DFT results

Formula; Case; Functional; Net Bader charge on the adsorbate [e]; Work function change on adsorption [eV]; Highest harmonic wavenumber of the adsorbate [cm-1]
atomic O adsorbed on Ru(0001) precovered with 1.3 dmpd per nm²; 1.59 nm² cell, dmpd: 2,4-dimethylpentadienyl; rev-vdW-DF2; -0.88; 0.01; 469
CH₃CH₂O on CH₂CHCH₂-precovered Mo(110) (2.7 CH₂CHCH₂/nm²); in-plane cell area 1.12 nm²; rev-vdW-DF2; -0.64; -0.36; 3017